r2SCAN molecular dynamics predicts that the recoil ejection of HfS from the surface of reconstructed bare monoclinic HfO2(001), then sulfur-substituted (S for O, 11.4 per 100 Å²) (single trajectory, E_recoil = 19.54 eV, HfS with its bridging ligands kicked collectively along the outward normal, 2 Hf–O + 4 Hf–S + 2 S–Hf bonds to the surface, Hf depth 1.36 Å below the top atom, cell area 1.06 nm², 0 K) has an atomic-sphere magnetic moment of the HfS group at t = 13.79 fs of 0.00 μB, an atomic-sphere magnetic moment of the HfS group at t = 25.1 fs of 0.00 μB, an atomic-sphere magnetic moment of the HfS group at t = 39.41 fs of 0.00 μB, an atomic-sphere magnetic moment of the HfS group at t = 54.77 fs of 0.00 μB, an atomic-sphere magnetic moment of the HfS group at t = 70.55 fs of 0.00 μB and an atomic-sphere magnetic moment of the HfS group at t = 86.11 fs of 0.00 μB.